Calculated properties

| Crystal | Space group | System | Method | Remark | Result |
|---|---|---|---|---|---|
| the gas-phase dissociative ionization e⁻ + Cu(O2CH)2 → Cu(O2CH)⁺ + O2CH + 2 e⁻ | - | - | CCSD(T)//ωB97X-D3(BJ) | not checked against measurements | thermochemical threshold energy at 0 K 12.90 eV |
| 4H-SiC | P6_3mc | vanadium replacing Si complexed with P replacing C, 4H polytype, charge +2, on the C site with 4 Si at 1.89 Å and the Si site with 4 C at 1.88 to 1.89 Å, atom: P with 3 Si at 2.18 Å and 1 V at 2.34 Å, part of the defect | HSE06 ΔSCF on r²SCAN geometries | such values missed their lab check, which had only other elements | core-level P 2p binding-energy shift (relative to P on Si's site at charge +1) -2.86 eV |
| Sn substituting for Si at the (211) twin boundary in C11b WSi2 | - | one solute atom per 0.85 nm² | DFT (r2SCAN) | not checked against measurements | Rice-Wang change in the work of separation per solute atom (negative if embrittling) (solute at its most stable site on either fracture surface) -1.27 eV; change in the work of separation per area (solute at its most stable site on either fracture surface) -0.24 J/m²; free-surface segregation energy from a substitutional site in bulk WSi2 (negative if bound) (solute at its most stable site on either fracture surface) -2.42 eV |
| pristine Ir(111) | - | band of the antisymmetric Mo-O stretch of O bonded to Ir and Mo (one mode per cell) at the reacting site before the step MoO2Cl* → MoO2* + Cl* (earlier: MoO2Cl2 dissociates at its bond to Cl), 1.0 nm² cell | DFT-PBEsol | not checked against measurements | infrared intensity (per cell, field normal to the surface) 0.0 km/mol |